First-principles data

According to GGA-PBEsol, the Fe$_{Ge}$ defect in A15 Mo$_{3}$Ge (1 in 8) has a substitution energy of 1.0 eV.
According to r²SCAN+rVV10, the Se$_{Te}$ defect (site 1 of 6) in TiMo$_{3}$S$_{2}$Te$_{6}$ (No. 156) (1 in 24) has a substitution energy of -1.0 eV.
According to AM05, a neutral I interstitial in CsLiI2 (P4/nmm) (64-atom cell) has a calculated widest gap near the Fermi level of 3.468 eV and a calculated gap between filled and empty levels of 0.000 eV.
According to r²SCAN, the (110) surface of RuPd5GeSi2 (Amm2) (6.9 Å film) has a surface energy of 1.6 J/m².
According to HSE, Mg$_{8}$YZn$_{4}$ (No. 139) has a density of states within about 0.4 eV of the Fermi level of 0.296 states/eV per atom.
At the v2-sregTM level, Ta$_{4}$NbC$_{5}$ (No. 87) shows a calculated band gap of 0.0 eV.
At the GGA-PBEsol level, a neutral Hf vacancy (site 1 of 2) in Hf2ZrTiO8 (Pm) (24-atom cell) shows a mean outward shift of the defect site's first shell of neighbours of 0.103 Å and a largest shift of a host atom of 0.248 Å.
At the PET-OMAD-S (machine-learned potential) level, Y$_{3}$PSb$_{2}$ (No. 139) shows a volume of 26 Å³ per atom.
According to r²SCAN, a neutral Si vacancy (6-fold site) in MgScPt4Si2 (Amm2) (24-atom cell) has a density of states within about 0.4 eV of the Fermi level of 0.369 states/eV per atom.
At the r²SCAN level, Cu substituting for Zn (next to 2 Zn) in Sr3Zn3Ga (P-1) (1 in 12) shows a density of states within about 0.4 eV of the Fermi level of 0.623 states/eV per atom.
At the SevenNet-l3i5 (machine-learned potential) level, the Ag$_{Ir}$ defect in TiFe$_{2}$Ir (No. 216) (1 in 8) shows a substitution energy of 2.1 eV.
At the HSE level, the V$_{Nb}^{0}$ defect in HfTaNb (No. 156) (27-atom cell) shows a density of states within about 0.4 eV of the Fermi level of 0.943 states/eV per atom.